Simulation summary

Crystal	System	Functional	Minimum Ag-Ir distance from the solute [angstrom]	net Bader charge of the Ag solute [e]	Volume of the Voronoi polyhedron around the Ag solute [Å³]
Ag impurity at the Σ7 (321)[-111] symmetric tilt grain boundary of face-centered cubic Ir	site of lowest segregation energy, one solute atom per 0.83 nm²	DFT (r2SCAN)	2.62	0.18	16.2